| formula | system | functional | remark | indium-115 quadrupolar coupling C_Q [MHz] | η_Q |
|---|---|---|---|---|---|
| a-InGaZnO4 (low density, 4.75 g/cc) | In atom (bonded to 5 O and 1 H; to 6 O without the defect; 1.96 Å from the defect) at an O vacancy holding one H (charge -1; as H on metal; the missing O was bonded to 3 In; nearest metals In at 2.0 Å, In at 2.2 Å, In at 2.3 Å, Ga at 3.2 Å and Zn at 3.6 Å) | r2SCAN | such values missed their lab check, which had only other elements; a learned potential made the glass; it may ionize in a larger cell; metals trap two of the electrons, and in HSE06 such forms are almost never as stable as charge +1; the sign means little, as η is near 1 | -219 | 0.98 |